Computed values

formula, space group, method, K_0 [GPa]
YNiAl3, Pnma, r2SCAN, 101
Y2Cu2Zn, Immm, r2SCAN, 79
Nb48GaSi15, P1, r2SCAN, 189
Ca3GaN3, P21/c, r2SCAN, 101
Ru2VGa, Fm-3m, PBEsol, 264
In4SnSe8, P-4, r²SCAN+rVV10, 29
La2Rh4P3, I-4m2, r2SCAN, 156
SrAuIn, Pnma, PBEsol, 57
Fe3Co4Ge, Im-3m, r2SCAN, 200
Mn3Ir5, Cmmm, r2SCAN, 248
NaHgPO4, Cmcm, r2SCAN, 77
CrTi3V8O28, R-3, r2SCAN, 65
Sc2SbTe, P63/mmc, r²SCAN+rVV10, 72
Os2Ir, Cmcm, r2SCAN, 412
ZrTeSe, P3m1, r²SCAN+rVV10, 30
Li4Mn3Ti2O10, P-1, r²SCAN+U, 78